[PET-OMAD-S (machine-learned potential)] Y2InGaSe6 (P-6m2, no. 187), at 16 GPa: V/N = 22.6 A^3/atom
[r²SCAN] BaSrZr2O6 (Pmm2): electron band mass = 0.60 mₑ
[GGA-PBEsol] HfMoO5 (I4mm, no. 107), at 7.5 GPa: ΔV/V = -5.524 %
[r²SCAN] YAlO3 (Imma, no. 74), uniaxially strained by -2.25% along [100], zero transverse strain (remark: doubtful): direction-averaged hole mass mh (harmonic mean) = 0.977 mₑ
[PET-OMat-S (machine-learned potential)] Pb2TeS (R-3m, no. 166): C44 = 34.70 GPa, νH = 0.280, polycrystalline P-wave velocity = 2.978 km s⁻¹, polycrystalline transverse sound velocity = 1.647 km s⁻¹, Debye temperature derived from elastic moduli = 173.9 K
[vdW-DF-cx] GeSi2O6 (C2, no. 5): theoretical direct gap Eg,dir = 4.471 eV
[MACE-MPA-0+D3(BJ) (machine-learned potential)] InGaAl2Se6 (R3) (remark: without LO-TO splitting): highest optical phonon frequency at Γ = 277 cm⁻¹
[GGA-PBE] chalcopyrite AgAlS2: VRH shear modulus G = 12.80 GPa, Young's modulus E in the Hill approximation = 36.00 GPa, C11 = 82.44 GPa, C12 = 58.97 GPa, C13 = 55.99 GPa
[r²SCAN] NbTaN2 (P-3m1, no. 164), same cell size and shape as HfTaN2: mean Fermi velocity ⟨vF⟩ = 3.840 10⁵ m/s
[PET-OMat-S (machine-learned potential)] NbW2Ta (P4mm, no. 99): V/N = 17.1 A^3/atom
[r²SCAN] ZnGeCl6, sheet (remark: doubtful): direction-averaged hole mass mh (harmonic mean) = 1.983 mₑ
[GGA-PBE] In2Al5As5Sb2 (R3m) (remark: doubtful: the gap is so narrow that the bands may be inverted): direction-averaged hole mass mh (harmonic mean) = 0.121 mₑ
[LDA] CsBa2Br5 (I4/mcm, no. 140) (remark: doubtful): electron band mass = 0.77 mₑ
[GGA-PBE] La2NP (R-3m, no. 166), under biaxial strain of +0.5% in the (0001) plane: softest optical mode frequency at q = 0 (negative if unstable) = -117.4 cm⁻¹
[r²SCAN+rVV10] GaP (P6_3/mmc, no. 194), at 1.5 GPa: C33 = 31.87 GPa, C44 = 4.48 GPa, νH = 0.306 [measured: GaP (F-43m) at ambient pressure: Poisson's ratio = 0.31 (single crystal)]
[LDA] Cs2AgSbCl6 double perovskite, under biaxial strain of +2% in the (110) plane: direction-averaged hole mass mh (harmonic mean) = 0.342 mₑ